Simulation summary

Within MACE-MPA-0 (machine-learned potential), tetragonal Ce4Mn4SiGe3 [I4mm] is found to have a lowest optical-branch frequency at the BZ center (negative for an imaginary mode) of 72.63 1/cm.

MnAl [Pm-3m] (+1.6% biaxial strain in the (110) plane, other dimensions held) was studied in GGA-PBEsol, where its lowest optical-branch frequency at the BZ center (negative for an imaginary mode) equals 318.6 1/cm.

Within SevenNet-l3i5+D3(BJ) (machine-learned potential), rhombohedral Ga2SeS [R3m] (+1% uniaxial deformation along [1-100]) is found to have a lowest optical-branch frequency at the BZ center (negative for an imaginary mode) of 14.08 1/cm.

In3BP4 [Pmm2] was studied in GFN1-xTB (tight binding), where its lowest optical-branch frequency at the BZ center (negative for an imaginary mode) equals 39.80 1/cm.

orthorhombic Rh2Pt [Immm] was studied in GGA-PBEsol, where its lowest optical-branch frequency at the BZ center (negative for an imaginary mode) equals 130.2 1/cm, its electron-phonon coupling parameter equals 0.406 and its conduction-electron mean free path at 300 K equals 6.552 nm.

Within r²SCAN, hexagonal Co3N (tricobalt nitride) [P-6m2] is found to have a lowest optical-branch frequency at the BZ center (negative for an imaginary mode) of -283.2 1/cm.

Within r²SCAN, monoclinic In2SnBi2 [C2/m] (biaxially strained by +0.5% in the (100) plane) is found to have a lowest optical-branch frequency at the BZ center (negative for an imaginary mode) of 12.86 1/cm.

Cs2SCl4IBr [I4mm] was studied in PET-MAD-S 1.6 (machine-learned potential), where its lowest optical-branch frequency at the BZ center (negative for an imaginary mode) equals 38.98 1/cm.

C15 NbCo2 [Fd-3m] (+1% uniaxial deformation along [111]) was studied in HSE06, where its lowest optical-branch frequency at the BZ center (negative for an imaginary mode) equals -104.3 1/cm.

rhombohedral ScAlSb2S6 [R3m] was studied in PET-OMAD-S+D3(BJ) (machine-learned potential), where its lowest optical-branch frequency at the BZ center (negative for an imaginary mode) equals 30.80 1/cm.

tetragonal LiCdPSe4 [I-4] was studied in optB88-vdW, where its lowest optical-branch frequency at the BZ center (negative for an imaginary mode) equals 41.07 1/cm.

Within r²SCAN, tetragonal Cu2HgSnS4 [I-42m] (biaxially strained by +1.5% in the (001) plane) is found to have a lowest optical-branch frequency at the BZ center (negative for an imaginary mode) of 44.45 1/cm.